First-principles data

* hexagonal Mg(0001) deposited on rhombohedral Sb2Te3(0001): r2SCAN+rVV10 (remark: this method failed a lab check: work of separation) interfacial work of separation 0.546 J/m2